Computed values

- Sn2Pt3S3Se7 (space group P3m1), neutral Pt interstitial, 45-atom cell: hybrid DFT (HSE06) (remark: doubtful: the cells may differ in a second way, such as a distortion that only some of them made, so their differences needn't come from the stated change) average DOS within approximately ±0.4 eV of the Fermi level 0.112 states/eV per atom